IrAl (Pm-3m, No. 221), Sb substitutional on Ir (SbIr)
functional: PBEsol on r²SCAN geometries
remark: not checked against measurements; may not be converged with the cell's size
dissolution energy of Sb with elemental bulk Sb and Ir as reference states: 5.04 eV

clean MgO(100) surface, one impact of a neutral 35 eV Ar atom, incident along the normal, aimed at a point 0.1 Å from the highest Mg atom, on a line that passes 0.10 Å from Mg at the top and 0.09 Å from O 2.1 Å below the top, slab at 0 K
functional: r²SCAN molecular dynamics
remark: not checked against measurements; the total energy wasn't well conserved; one trajectory, not a mean
kinetic energy of the scattered Ar: 3.23 eV
E_f/Ei of the scattered Ar: 9.2 %

second transition state in the aqueous cleavage of the Si-O bond of SiF3-OAl(OH)3⁻ (a cluster model of a silicate of Al) by HF2⁻, 3 further explicit waters, etchant at 1 mol/L, associative path; at this point: Si-O forms and H transfer
functional: B3LYP-D4/C-PCM
remark: continuum solvation is poor at so high a charge
length of the Si–O bond to the leaving group: 1.678 angstrom
magnitude of the imaginary vibrational frequency: 90 cm-1
silicon–oxygen separation along the forming bond: 2.829 angstrom
angle between the forming bond and the leaving-group bond: 76 deg

Si–C bond oxidation by H2O2 in aqueous solution for the Si(OH)F2-CH3 cluster model of low-k organosilicate glass, explicit solvation by 3 extra waters, 1 molar etchant, oxidation in more than one elementary step
functional: ωB97M-V/SMD//B3LYP-D4
remark: this method missed its lab check
reactant complex (RC) electronic energy relative to infinitely separated reactants: -31.3 kJ/mol
electronic energy of the first transition state (Si–O bond formation with hydrogen transfer) with respect to the isolated reactants: 0.7 kJ/mol
E_elec rel. to isolated reactants (INT, adduct): 0.2 kJ/mol
electronic energy of the exit-channel complex relative to the separated-reactant asymptote: -369.9 kJ/mol

reaction ScCp2Cl* → Sc(cyclo[CCHCHCHCH])CpCl* + H* on Al/Sc-terminated Al3Sc(111) precovered with 6.9 CH3 per nm², surface cell area 2.03 nm²
functional: harmonic transition-state theory on r²SCAN+rVV10//rev-vdW-DF2
remark: the same calculation in rev-vdW-DF2 missed its lab check on clean surfaces' barriers; the barrier may be far too high, as the path may not begin at the reactant's lowest pose; the surface itself rearranges; the layer rearranges into a higher form than its reference, and a lower one may exist; may be too fast, as any rise to the separated fragments isn't counted
log10 kf(200 °C) in s⁻¹: -5.8
log10 kf(300 °C) in s⁻¹: -2.5
log10 kf(400 °C) in s⁻¹: -0.2
common logarithm of the reaction probability per surface collision from the gas phase at 300 °C, layer blocking not included: -13.6

SiH3CH3* → SiH2CH3* + H* over Si-terminated NiSi2(111) in the presence of 1.7 PF3 per nm², surface cell area 1.15 nm²
functional: RPBE//rev-vdW-DF2
remark: not checked against measurements; an adsorbed state may be short-lived
energy change of the surface reaction, each species adsorbed on its own: -0.70 eV

SiH4* on iPr-amd-precovered Si-terminated CoSi2(111) (1.3 iPr-amd per nm²), 1.49 nm² cell, iPr-amd: N,N'-diisopropylacetamidinate
functional: rev-vdW-DF2
adsorbate Si–H bond length: 1.49 angstrom

gallium zinc oxide (amorphous, 1 Ga per 5 Zn), O atom (neighbours Ga at 1.88 Å (which has 4 O), Zn at 1.95 Å (4 O), Zn at 1.99 Å (4 O), Zn at 2.01 Å (5 O)), defect-free, melt-quenched sample 3
functional: HSE06 ΔSCF on r²SCAN geometries
remark: not checked against measurements; a learned potential made the glass
XPS chemical shift ΔEb of the O 1s level relative to its mean in the defect-free film: 0.12 eV